Simulation summary

Q: What does DFT-r2SCAN give for Co1 Ir1 Ta1 in P6₃/mmc?
A: The main component V_zz of the EFG tensor at Ta is 15.0 ×10²¹ V/m², the EFG asymmetry (Ta) is 0.00, the magnitude of C_Q(Ta) is 1148 MHz, the highest zero-field quadrupole resonance frequency of the Ta nuclei is 246 MHz, the main component V_zz of the EFG tensor at Co is 7.20 ×10²¹ V/m² and the EFG asymmetry (Co) is 0.00.

Q: What does DFT-r2SCAN give for La1 Sc6 Zr2 in P-6m2?
A: The N(E_F) is 1.12 per eV per atom.